compound	case	method	remark	result
O vacancy in the interfacial region of orthorhombic Hf0.5Zr0.5O2(100) on amorphous SiO2	0.3 Å into the orthorhombic Hf0.5Zr0.5O2 from interface 1, at a site bonded to 1 Hf + 1 Si + 1 Zr	HSE	one site in one model; this method missed its lab check	Hubbard U of the defect level, U_eff, with q = +1 as the middle charge state -1.57 eV; Hubbard U of the defect level, U_eff, with q = 0 as the middle charge state 1.95 eV; Hubbard U of the defect level, U_eff, with q = -1 as the middle charge state 0.03 eV
a-In–Ga–Zn–O with cation ratio In:Ga:Zn = 10:1:1	O atom (of a hydroxyl; neighbours In at 2.11 Å (which has 6 O), In at 2.13 Å (6 O); H at 0.973 Å; 0.97 Å from the defect) at interstitial H (charge +1; as a hydroxyl; nearest metals In at 2.6 Å, In at 2.6 Å, Ga at 2.7 Å, In at 3.1 Å and Zn at 3.2 Å)	HSE06 ΔSCF on r2SCAN geometries	a learned potential made the glass; without the cell's charged background, about 0.2 eV higher per unit of positive charge	O 1s core-level binding energy shift relative to the O average in the defect-free film 2.15 eV
gas-phase DEA reaction GaH2(AsH3) + e⁻ → GaH(AsH3)⁻ + H	-	B2GP-PLYP-D3(BJ)//ωB97X-D3(BJ)	not checked against measurements	Eth (thermochemical, 0 K) 1.62 eV
reaction [Au(H2O)4]³⁺ + C2O4²⁻ ⇌ [Au(C2O4)(H2O)2]⁺ + 2 H2O in aqueous solution	ligand, in any protonation state: oxalate	ωB97M-V/SMD//B3LYP-D4 with 12 explicit outer waters plus a DLPNO-CCSD(T) correction found without them	the same calculation in ωB97M-V/SMD missed its lab check; the method's mean absolute error on like measurements is 2.3 log units	common logarithm of the equilibrium binding constant at 25 °C 19.9
gaseous IO	name: iodine monoxide	PBE0-D3(BJ)//ωB97X-D3(BJ)	not checked against measurements	vertical ionization energy 9.80 eV; EA_v 2.17 eV; electron affinity (adiabatic) 2.22 eV; anion vertical electron detachment energy (VEDE) 2.25 eV
organosilicate glass (SiCOH) with CH2 as a quarter of its bridges (modelled as Si32C16O48H32)	one H2O molecule, at one cell's lowest site, centred 2.19 Å from the nearest atom of the undisturbed glass, closest contact H to O 1.96 Å	r2SCAN on r2SCAN+rVV10 geometries	not checked against measurements; the glass is a bond-switching model	solution energy (relative to the free gas, negative if bound) -0.35 eV
gaseous Al(iPr)Cl	name: chloro(isopropyl)aluminium	ωB97X-D3(BJ)	-	E_ZPE 2.580 eV
a-GeS2	reaction S-S + HF → S-F + H-S of one molecule with one S-S bond, at the bond with the lowest transition state found	rev-vdW-DF2 on r2SCAN+rVV10 geometries	barely checked against measurements; a learned potential made the glass; probably about 0.2 eV too low, to judge by coupled cluster on molecules	activation barrier ΔE‡ referenced to the molecule's most stable precursor state at the bond 1.98 eV